Neutral interstitial H in zirconium tantalum niobium nitride ZrTa2NbN4 (P-6m2, hexagonal) (relative to the pure elements, supercell of 32 atoms) was studied in DFT-PBEsol, where its ΔEf equals 0.75 eV. The (100) surface of intermetallic CaZn3Ga (I4mm, tetragonal) (film thickness 8.3 Å) was studied in DFT-HSE06, where its mean density of states in a window of roughly ±0.2 eV centred on EF equals 0.305 states/eV per atom. Ga-site Pb (11-fold site) in intermetallic Mg7Ga4 (P-6m2, hexagonal) (1 of 12 replaced) was studied in DFT-r2SCAN, where its substitution energy equals 0.43 eV. Within PET-OMAD-S (machine-learned potential), Ag2GeSTe2 (Cmc21, orthorhombic) is found to have a lowest zone-centre optic mode frequency (negative when imaginary) of 29.54 1/cm. Al2Ga3As4Sb (Cm, monoclinic) was studied in DFT-HSE06, where its calculated width of the largest electronic gap close to EF equals 1.539 eV and its calculated ε(lowest unoccupied) − ε(highest occupied) equals 1.539 eV. Within DFT-PBEsol, the (10-10) surface of magnesium gold arsenide Mg4Au3As (R-3m, rhombohedral) (film thickness 5.3 Å) is found to have a surface formation energy of 0.82 J/m². Within HISS, NbPt12Al3 (P4/mmm) is found to have a mean density of states in a window of roughly ±0.4 eV centred on EF of 0.333 states/eV per atom. the gold tin antimonide AuSn4Sb3 (Pmn21, orthorhombic) was studied in PET-MAD-S 1.6 (machine-learned potential), where its incompressibility equals 39 GPa.